crystal	space group	case	functional	result
trigonal Ca3SeS2	P-3m1	conduction-band electrons	r²SCAN + spin-orbit coupling	highest power factor over relaxation time (300 K) 11 ×10¹⁰ W/(m K² s); highest power factor over relaxation time (600 K) 30 ×10¹⁰ W/(m K² s); highest power factor over relaxation time (900 K) 54 ×10¹⁰ W/(m K² s)
monoclinic CaSO4·2H2O	C2/c	conduction-band electrons	r²SCAN + spin-orbit coupling	highest power factor over relaxation time (300 K) 3.1 ×10¹⁰ W/(m K² s); highest power factor over relaxation time (600 K) 8.5 ×10¹⁰ W/(m K² s); highest power factor over relaxation time (900 K) 15 ×10¹⁰ W/(m K² s)
trigonal Pr2O2Se	P-3m1	conduction-band electrons	r²SCAN + spin-orbit coupling	highest power factor over relaxation time (300 K) 6.5 ×10¹⁰ W/(m K² s); highest power factor over relaxation time (600 K) 17 ×10¹⁰ W/(m K² s); highest power factor over relaxation time (900 K) 30 ×10¹⁰ W/(m K² s)
orthorhombic LaNi2Al5	Immm	-	DFT (r2SCAN)	percent change of axes for 1 percent of volume (a) 0.34; percent change of axes for 1 percent of volume (b) 0.23; percent change of axes for 1 percent of volume (c) 0.43